Calculated properties

r²SCAN predicts that HfTaSe3Te (Pm) has a mean density of states in a window of roughly ±0.4 eV centred on E_F of 0.399 states/eV per atom.
optB88-vdW predicts that neutral hydrogen at an interstitial site (H_i) in In2Ni (Fm-3m) (simulation box of 24 atoms) has a mean density of states in a window of roughly ±0.4 eV centred on E_F of 0.437 states/eV per atom.
rSCAN gives α-Zr a mean density of states in a window of roughly ±0.4 eV centred on E_F of 0.969 states/eV per atom.
GGA-PBE gives substitutional ruthenium (RuMo) in bcc Mo (1 in every 32 substituted) a mean density of states in a window of roughly ±0.4 eV centred on E_F of 0.724 states/eV per atom.
DFT-LDA predicts that MoSSe3Ta (P3m1) (remark: doubtful) has a mean density of states in a window of roughly ±0.4 eV centred on E_F of 0.373 states/eV per atom.
GGA-PBEsol predicts that Ti substituting for Mo in NbMoN2 (P-6m2) (1 in 9) has a mean density of states in a window of roughly ±0.4 eV centred on E_F of 0.387 states/eV per atom.
DFT-LDA predicts that indium incorporated on the silicon sublattice (InSi) (next to 3 C) in C3GeSi3Sn (P3m1) (1 in every 12 substituted) has a mean density of states in a window of roughly ±0.4 eV centred on E_F of 0.090 states/eV per atom.
r²SCAN gives neutral platinum on the zirconium site (PtZr) in PtSi2Zr (Pmc2_1) (simulation box of 32 atoms) a mean density of states in a window of roughly ±0.4 eV centred on E_F of 0.409 states/eV per atom.
DFT-LDA predicts that CSi3 (P-4m2) has a mean density of states in a window of roughly ±0.4 eV centred on E_F of 0.145 states/eV per atom.
r²SCAN gives Zn substituting for Al (4-fold site) in Ni2Al5 (I4/mmm) (20% Zn) a mean density of states in a window of roughly ±0.4 eV centred on E_F of 0.361 states/eV per atom.
r²SCAN gives a neutral chromium vacancy (VCr) in Cr2FeS4 (Fd-3m) (simulation box of 28 atoms) a mean density of states in a window of roughly ±0.4 eV centred on E_F of 0.273 states/eV per atom, a near-E_F spin polarization of 80.87 %, a total spin magnetic moment of the cell of 2.017 μB and a largest local magnetic moment (spin contribution) of 3.317 μB.
GGA-PBE gives SbSn2 (P2) a mean density of states in a window of roughly ±0.4 eV centred on E_F of 0.511 states/eV per atom.
r²SCAN gives a neutral H interstitial in NbWS3Se (P3m1) (24-atom cell) a mean density of states in a window of roughly ±0.4 eV centred on E_F of 0.264 states/eV per atom.
GGA-PBE predicts that a neutral Ru-on-Mo antisite in MoRuP (P31m) (27-atom cell) has a mean density of states in a window of roughly ±0.4 eV centred on E_F of 0.663 states/eV per atom.
r²SCAN predicts that W substituting for Mo in MoRu (P-6m2) (1 in 18) has a mean density of states in a window of roughly ±0.4 eV centred on E_F of 0.890 states/eV per atom.
PBEsol+SOC predicts that nickel incorporated on the iridium sublattice (Ni_Ir) in A15 IrV3 (with 25% nickel) has a mean density of states in a window of roughly ±0.4 eV centred on E_F of 0.972 states/eV per atom.
revPBE gives a (010)-oriented surface of MnP-type GePd (t_film = 3.6 Å) a mean density of states in a window of roughly ±0.4 eV centred on E_F of 0.558 states/eV per atom.
r²SCAN gives aluminum incorporated on the gallium sublattice (AlGa) in L21 Co2GaZr (1 in every 8 substituted) a mean density of states in a window of roughly ±0.4 eV centred on E_F of 0.472 states/eV per atom, a near-E_F spin polarization of 45.51 %, a total spin magnetic moment of the cell of 8.095 μB and a largest local magnetic moment (spin contribution) of 0.776 μB.
GGA-PBEsol gives molybdenum incorporated on the tantalum sublattice (MoTa) in Co6TaTi (P4/mmm) (1 in every 4 substituted) a mean density of states in a window of roughly ±0.4 eV centred on E_F of 1.095 states/eV per atom.
GGA-PBE gives Pt2Ru (Immm) a mean density of states in a window of roughly ±0.4 eV centred on E_F of 1.438 states/eV per atom.
GGA-PBE predicts that aluminum incorporated on the silicon sublattice (AlSi) in C2SiW (R3m) (1 in every 7 substituted) has a mean density of states in a window of roughly ±0.4 eV centred on E_F of 0.371 states/eV per atom.
DFT-LDA predicts that a neutral Y vacancy in YHg (Pm-3m) (32-atom cell) has a mean density of states in a window of roughly ±0.4 eV centred on E_F of 0.914 states/eV per atom.
GGA-PBEsol predicts that Mn substituting for Fe (site 1 of 2) in C14 ScFe2 (P63/mmc) (12.5% Mn) has a mean density of states in a window of roughly ±0.4 eV centred on E_F of 0.987 states/eV per atom, a near-E_F spin polarization of 3.01 %, a total spin magnetic moment of the cell of 8.504 μB and a largest local magnetic moment (spin contribution) of 1.336 μB.
AM05 gives ordered Zr0.5Ti0.5Re2 (P6_3mc) a mean density of states in a window of roughly ±0.4 eV centred on E_F of 1.045 states/eV per atom.
TPSS predicts that C3Hf2Zr (P-3m1) has a mean density of states in a window of roughly ±0.4 eV centred on E_F of 0.147 states/eV per atom.
WC gives neutral interstitial indium (In_i) in As3BIn2 (P3m1) (+3% biaxial epitaxial strain on (0001) (ordered-phase indexing), 24-atom simulation cell) a mean density of states in a window of roughly ±0.4 eV centred on E_F of 0.170 states/eV per atom.
GGA-PBEsol predicts that TiMo (Cmmm) has a mean density of states in a window of roughly ±0.4 eV centred on E_F of 1.053 states/eV per atom.
PBE+D3(BJ) gives P substituting for S (next to 3 Zr) in ZrMoS4 (P-6m2) (under -1.6% of biaxial strain in the (0001) plane, 1 in 16) a mean density of states in a window of roughly ±0.4 eV centred on E_F of 0.264 states/eV per atom.
GGA-PBEsol gives ordered Mo0.5W0.5Co2 (F-43m) a mean density of states in a window of roughly ±0.4 eV centred on E_F of 1.573 states/eV per atom, a near-E_F spin polarization of -11.11 % and a largest local magnetic moment (spin contribution) of 0.360 μB.
revPBE predicts that oxygen incorporated on the nitrogen sublattice (ON) (next to 2 Hf and 4 Zr) in ordered Hf0.5Zr0.5N (C2/m) (with 25% oxygen) has a mean density of states in a window of roughly ±0.4 eV centred on E_F of 0.344 states/eV per atom.
r2SCAN+D3(BJ)+SOC gives selenium incorporated on the sulfur sublattice (SeS) (site 4 of 6) in MoPdS6Ti (Cm) (1 in every 18 substituted) a mean density of states in a window of roughly ±0.4 eV centred on E_F of 0.209 states/eV per atom.
GGA-PBEsol gives neutral hydrogen at an interstitial site (H_i) in CHf5N4 (R-3m) (simulation box of 30 atoms) a mean density of states in a window of roughly ±0.4 eV centred on E_F of 0.256 states/eV per atom.